First-principles data

At the SevenNet-0 (machine-learned potential) level, a Ge_Si center in 1H-CaAlSi [P-6m2] (1/8 substitution) shows a substitution energy of -0.23 eV.
According to PBE+D3(BJ), a freestanding sheet of In3TeSeS [Cm] (3 ML) (remark: doubtful) has an electron affinity of 4.46 eV.
At the PBEsol level, the HfMoN2(11-20) surface [P-6m2] (film thickness 7.4 Å) shows a density of states within about 0.2 eV of the Fermi level of 0.659 states/eV per atom.
According to PW91, the palladium monosilicide(001) surface [P4/nmm] (film thickness 20.1 Å) (remark: doubtful: it includes the strain energy of another functional's geometry) has a surface energy of 0.92 J/m2.
According to PBE+D3, a freestanding sheet of CaCdCl4 [C2/m] (1 ML) has an electron affinity of 3.75 eV.
At the PBEsol level, a C_N center in gallium mononitride (1/18 substitution) shows a substitution energy of 3.75 eV.
At the PET-OMat-S (machine-learned potential) level, the TaTiSi4(110) surface [F222] (film thickness 4.1 Å) shows a surface energy of 1.75 J/m2.
According to LDA, an In_Ga center in Ga3Nb3N8 [P-6] (1/6 substitution) has a lattice constant a of 8.434 Å, a lattice constant c of 3.290 Å, a mean distance from the doped site to its 4 nearest neighbours of 2.096 Å and a change in volume per atom of 2.159 %.
At the PBEsol level, the ordered In0.5Ga0.5N(11-20) surface [P3m1] (film thickness 8.4 Å) shows an ionization energy of 5.46 eV.
At the PBE level, the Ni3Fe(100) surface [Pmmn] (film thickness 6.1 Å) shows a work function of 4.97 eV.
According to PBEsol, the PbSiGe2(11-20) surface [P3m1] (film thickness 4.2 Å) has an ionization energy of 4.86 eV.
At the PET-MAD-S 1.6 (machine-learned potential) level, ordered CuI0.75Br0.25 [P-43m] shows a shear modulus (Hill average) of 14.32 GPa, a Young's modulus (Hill average) of 39.01 GPa, a highest zone-centre vibration of the computed cell of 158.6 cm⁻¹, an energy of mixing from CuI and CuBr in the F-43m structure of 5.455 meV/atom, a Poisson's ratio (Hill average) of 0.362 and a longitudinal speed of sound in a polycrystal of 3.410 km/s.
At the r²SCAN level, the AuCu3-type LuGa3(111) surface (film thickness 7.2 Å) shows a surface energy of 1.08 J/m2.
According to MACE-MPA-0 (machine-learned potential), Fe3Ni4 [R-3m] has a bulk modulus of 174 GPa.
According to PBEsol, the lanthanum copper oxyselenide(100) surface [P4/nmm] (film thickness 6.0 Å) has a surface energy of 0.85 J/m2.
According to PBE, monoclinic aluminum orthoniobate has a volume of 12.0 Å³/atom.